ωB97M-V//ωB97X-D3(BJ) predicts that the post-reactive complex for TiBr4 + In(CH3)3 → Ti(CH3)Br3 + In(CH3)2Br (ligand exchange, gas phase) (singlet state) (remark: not checked against measurements) has an enthalpy at 298 K relative to the separated reactants of -80.5 kJ/mol.
r²SCAN on r²SCAN+rVV10 geometries gives the reaction Si-Si + HBr → Si-Br + H-Si of one molecule with one Si-Si bond in a-SiOₓ (x = 1.75, Si40O70 model) (bond with the minimum transition-state energy among those sampled) (remark: barely checked against measurements; the glass is a bond-switching model; probably about 0.2 eV too low, to judge by coupled cluster on molecules) an activation barrier (from the molecule's lowest state beside the bond) of 1.20 eV.
r2SCAN meta-GGA predicts that one H substituting for O in amorphous In-W-Zn oxide (In:W:Zn = 3:1:2) (q = 0, H–Zn = 1.68 Å, H–In = 2.04 Å, nearest O at 2.61 Å from H) (remark: a learned potential made the glass) has a Bader charge of H of -0.46 e.
r2SCAN meta-GGA gives an O atom (bonded to 2 In and 1 Ga; 3.82 Å from the defect) at interstitial H (charge -1; as a hydroxyl; nearest metals Zn at 2.3 Å, In at 2.6 Å, In at 2.6 Å, Zn at 2.9 Å and In at 3.0 Å) in a-In–Ga–Zn–O with cation ratio In:Ga:Zn = 4:1:1 (remark: such values missed their lab check; a learned potential made the glass; it may ionize in a larger cell; metals trap two of the electrons, and in HSE06 such forms are almost never as stable as charge +1) a quadrupole coupling C_Q of ¹⁷O of 4.36 MHz and a field-gradient asymmetry η of 0.64.
PBEsol ΔSCF on r²SCAN+rVV10 geometries gives a C atom (bonded to H and 2 C, and to Ta of the surface; C-C 1.52 Å, C-surface Ta 2.27 Å) of intact adsorbed Ru(EtCp)2 on bare, distorted (100) surface of cubic TaN (areal coverage of 0.65 per square nanometer) (remark: its lab check passed, but had no case like this; the thin slab distorts; the surface is metastable, as it has a lower form; a lower magnetic state wasn't used; partly dissociated, with a bond stretched by over 18%; the slab is probably too thin, so it may be 0.4 eV off; a bond of the surface opens) a core-level C 1s binding energy (from the Fermi level, calibrated to one measured line) of 283.80 eV.
r²SCAN-D4//ωB97X-D3(BJ) predicts that gaseous NiH(GeH3)Cl2 (remark: spin-contaminated; a species has a lower, rearranged form) has an energy of the triplet relative to the singlet of 7.2 kJ/mol.
HSE06 hybrid DFT predicts that a H interstitial defect complexed with N incorporated on the P sublattice in gallium phosphide (charge 0, spin 1/2, about C3v symmetry, nucleus: N with 1 H at 1.04 Å and 3 Ga at 2.03 Å, part of the defect, 3.16 Å from the atom with the most spin) has a principal ¹⁴N hyperfine value (smallest in size) of 52.6 MHz, a principal ¹⁴N hyperfine value (middle in size) of 52.6 MHz, a principal ¹⁴N hyperfine value (largest in size) of 65.5 MHz and a core-polarization part of the isotropic ¹⁴N hyperfine coupling of -3.23 MHz.
r2SCAN meta-GGA predicts that a Zn atom (neighbours O at 1.85, 1.90, 2.03 and 2.31 Å; nearest metal Zn at 2.82 Å; 2.3 Å from the defect) at an O vacancy (charge +2; the missing O was bonded to 1 Ga and 2 Zn; nearest metals Zn at 2.3 Å, Zn at 2.6 Å, Ga at 2.9 Å, Zn at 3.1 Å and Zn at 3.1 Å) in amorphous Ga-Zn oxide (Ga:Zn = 1:2) (remark: not checked against measurements; a learned potential made the glass; without the cell's charged background, about 0.2 eV higher per unit of positive charge; with the core hole its sign may differ) has an initial-state Zn 1s binding-energy shift (relative to its element's mean in the defect-free film) of 0.54 eV and an initial-state Zn 1s binding-energy shift (relative to the same atom without the defect) of 0.81 eV.
RPBE//rev-vdW-DF2 gives the reaction Al(N(CH3)2)2Cl* → Al(N(CH3)2)Cl* + N(CH3)2* on Al-terminated D023-ZrAl3(110) (remark: this method puts whole depositions too far uphill) a reaction energy (each species adsorbed separately) of -0.46 eV.
rev-vdW-DF2 gives the band of the O-H stretch of OH bonded to Si (one mode per cell) at the reacting site before the step Sn-O-H* + HfCl4 → Sn-O-HfCl3* + HCl (earlier: SnCl4 binds at O-H and loses Cl as HCl, then H2O replaces the grafted group's Cl with OH, releasing HCl (three times)) on α-cristobalite SiO2(101) with 4.9 single silanols per nm² (1.6 nm² cell) (remark: such values missed their lab check in r2SCAN+rVV10) a harmonic wavenumber of 3664 cm-1.
HSE06-D3(BJ)//r²SCAN+rVV10 predicts that the reaction O-H* + ZrCl4 → O-ZrCl3* + HCl (first ligand exchange) on hydroxylated α-Al2O3 (0001) with terminal and bridging OH densities of 5.1 and 5.1 nm⁻² respectively (periodic cell with a 1.37 nm² cross section) (remark: r2SCAN+rVV10 missed its lab check on barriers) has a transition-state energy (relative to the separated reactants) of -0.89 eV and a reverse barrier (from the adsorbed products) of 0.21 eV.
rev-vdW-DF2 predicts that SiH3CH3* → CH3* + SiH3* on Si-terminated Mo3Si(110) with 3.7 PF3 nm⁻² preadsorbed (simulation cell of 1.35 nm² in the surface plane) (remark: the layer rearranges into a higher form than its reference, and a lower one may exist) has a C-Si distance in the transition state (breaking bond) of 2.25 Å, a magnitude of the transition state's imaginary frequency (rigid slab) of 275 cm-1, a net Bader charge on the adsorbate in the transition state of -0.48 e and a zero-point correction to the forward barrier of -0.05 eV.
ωB97X-D3(BJ) predicts that the gas-phase abstraction TS for Al(CH3)3 + O → Al(CH2)(CH3)2 + OH (triplet PES) has a C-H distance (breaking bond) of 1.30 Å, a C-H Mayer bond order (breaking bond) of 0.52, a O-H distance (forming bond) of 1.21 Å and a O-H Mayer bond order (forming bond) of 0.43.
transition-state theory on RPBE with PBEsol's prefactor predicts that Ir/Pt(111) (single adatom, 3% biaxial tensile strain) (remark: not checked against measurements; functionals disagree on its spin) has a rate per path of hopping in the easiest direction (25 °C) of 210 s⁻¹, a rate per path of hopping in the easiest direction (100 °C) of 24000 s⁻¹, a rate per path of hopping in the easiest direction (250 °C) of 5.3e+06 s⁻¹ and a rate per path of hopping in the easiest direction (400 °C) of 1.1e+08 s⁻¹.
HSE06 on r²SCAN geometries gives an In atom (bonded to 4 O; 3.36 Å from the defect) at an O vacancy (charge 0; the missing O was bonded to 2 In, 1 Ga and 1 Zn; nearest metals In at 1.7 Å, Ga at 1.8 Å, Zn at 2.2 Å, In at 2.4 Å and In at 3.4 Å) in a-In–Ga–Zn–O with cation ratio In:Ga:Zn = 3:2:1 (remark: such values missed their lab check, which had only other elements; a learned potential made the glass; the sign means little, as η is near 1) a quadrupole coupling C_Q of ¹¹⁵In of -252 MHz.
r²SCAN on HSE06 geometries predicts that Ir on Zr's site in monoclinic ZrO2 (P21/c) (charge +3, spin 2, about C1 symmetry, nucleus: O with 1 Ir at 1.86 Å and 2 Zr at 2.20 to 2.26 Å, 1.86 Å from the atom with the most spin) has a quadrupole coupling eQVzz/h of ¹⁷O of -4.75 MHz and a net spin on the atom (in its Voronoi cell) of 0.307 electrons.